Calculated properties

| Crystal | Space group | Method | Result |
|---|---|---|---|
| intermetallic Ta3W2Mo3 | Immm | DFT (r2SCAN) | mean atoms-in-molecules (AIM) basin volume for Ta 15.2 Å³; mean atoms-in-molecules (AIM) basin volume for W 17.3 Å³; mean atoms-in-molecules (AIM) basin volume for Mo 17.1 Å³ |
| intermetallic Sc4RhPd2Ag | R-3m | DFT (r2SCAN) | mean atoms-in-molecules (AIM) basin volume for Sc 11.0 Å³; mean atoms-in-molecules (AIM) basin volume for Rh 25.4 Å³; mean atoms-in-molecules (AIM) basin volume for Pd 25.3 Å³; mean atoms-in-molecules (AIM) basin volume for Ag 24.5 Å³ |
| VPd3Au2 | C2/m | DFT (r2SCAN) | mean atoms-in-molecules (AIM) basin volume for V 10.6 Å³; mean atoms-in-molecules (AIM) basin volume for Pd 16.0 Å³; mean atoms-in-molecules (AIM) basin volume for Au 17.7 Å³ |
| C15H24CrN3 | R3 | r2SCAN+rVV10 | mean atoms-in-molecules (AIM) basin volume for N 8.5 Å³; mean atoms-in-molecules (AIM) basin volume for H 6.2 Å³; mean atoms-in-molecules (AIM) basin volume for Cr 8.5 Å³; mean atoms-in-molecules (AIM) basin volume for C 11.5 Å³ |
| scandium hafnium tin nitride Sc4Hf2Sn3N3 | C2/c | DFT (r2SCAN) | mean atoms-in-molecules (AIM) basin volume for Sc 10.7 Å³; mean atoms-in-molecules (AIM) basin volume for Hf 14.6 Å³; mean atoms-in-molecules (AIM) basin volume for Sn 29.3 Å³; mean atoms-in-molecules (AIM) basin volume for N 14.0 Å³ |
| Ca3Pd7Cu2 | R-3m | DFT (r2SCAN) | mean atoms-in-molecules (AIM) basin volume for Ca 13.7 Å³; mean atoms-in-molecules (AIM) basin volume for Pd 20.6 Å³; mean atoms-in-molecules (AIM) basin volume for Cu 14.0 Å³ |
| barium iron nickel nitride Ba2FeNi2N2 | Cmce | DFT (r2SCAN) | mean atoms-in-molecules (AIM) basin volume for Ba 27.9 Å³; mean atoms-in-molecules (AIM) basin volume for Fe 20.5 Å³; mean atoms-in-molecules (AIM) basin volume for Ni 18.7 Å³; mean atoms-in-molecules (AIM) basin volume for N 12.7 Å³ |
| AgTe3I | Pmna | r2SCAN+rVV10 | mean atoms-in-molecules (AIM) basin volume for Ag 22.5 Å³; mean atoms-in-molecules (AIM) basin volume for Te 35.5 Å³; mean atoms-in-molecules (AIM) basin volume for I 41.6 Å³ |
| chromium vanadium telluride Cr2VTe4 | C2/m | DFT (r2SCAN) | mean atoms-in-molecules (AIM) basin volume for Cr 12.6 Å³; mean atoms-in-molecules (AIM) basin volume for V 12.7 Å³; mean atoms-in-molecules (AIM) basin volume for Te 34.4 Å³ |
| LaInSe2 | Amm2 | r2SCAN+rVV10 | mean atoms-in-molecules (AIM) basin volume for La 21.8 Å³; mean atoms-in-molecules (AIM) basin volume for In 22.0 Å³; mean atoms-in-molecules (AIM) basin volume for Se 30.5 Å³ |
| CaTaIr2Al | I-4m2 | DFT (r2SCAN) | mean atoms-in-molecules (AIM) basin volume for Ca 13.3 Å³; mean atoms-in-molecules (AIM) basin volume for Ta 15.6 Å³; mean atoms-in-molecules (AIM) basin volume for Ir 30.4 Å³; mean atoms-in-molecules (AIM) basin volume for Al 6.5 Å³ |
| calcium platinum silicide CaPt2Si2 | I4/mmm | DFT (r2SCAN) | mean atoms-in-molecules (AIM) basin volume for Ca 12.8 Å³; mean atoms-in-molecules (AIM) basin volume for Pt 23.0 Å³; mean atoms-in-molecules (AIM) basin volume for Si 14.1 Å³ |
| C14H8N2 | P21/c | r2SCAN+rVV10 | mean atoms-in-molecules (AIM) basin volume for C 10.5 Å³; mean atoms-in-molecules (AIM) basin volume for H 6.3 Å³; mean atoms-in-molecules (AIM) basin volume for N 22.1 Å³ |
| intermetallic Gd3Ni5Al19 | Cmcm | DFT (r2SCAN) | mean atoms-in-molecules (AIM) basin volume for Gd 17.9 Å³; mean atoms-in-molecules (AIM) basin volume for Ni 28.0 Å³; mean atoms-in-molecules (AIM) basin volume for Al 12.7 Å³ |
| Cs3GaGe2O7 | C2/c | DFT (r2SCAN) | mean atoms-in-molecules (AIM) basin volume for Cs 35.6 Å³; mean atoms-in-molecules (AIM) basin volume for Ga 8.6 Å³; mean atoms-in-molecules (AIM) basin volume for Ge 8.0 Å³; mean atoms-in-molecules (AIM) basin volume for O 17.6 Å³ |
| intermetallic Sc3MoRu4 | P4/mmm | DFT (r2SCAN) | mean atoms-in-molecules (AIM) basin volume for Sc 9.9 Å³; mean atoms-in-molecules (AIM) basin volume for Mo 14.0 Å³; mean atoms-in-molecules (AIM) basin volume for Ru 20.8 Å³ |